First-principles data

Compound	Space group	Case	Method	Computed E_gap [eV]
Ag1 F12 P2	P1̄	nanosheet, 2 layers	HSE06+D3(BJ)	0.0
N2 Ta1 Y1	Pnma	-	HSE12s+SOC	0.0
Ca1 In2 Pd4	I4/mcm	(101) slab, 11.6 Å film	HISS	0.0
Br1 H1 S1 Zr1	R3m	nanosheet, 1 layer	rVV10	2.1
HfZrRuCo	F-43m	(110) surface, 4.5 Å film	DFT (r2SCAN)	0.0
B1 Ba1 F5	Amm2	-	GW (G0W0@HSE06)	11.2
Cl1 H1 O1 Rb2	P2₁/m	(010) slab, 6.6 Å film	DFT (LDA)	3.0
Al4 Rh1 Ru3	P4/mmm	-	hybrid DFT (HSE06)	0.0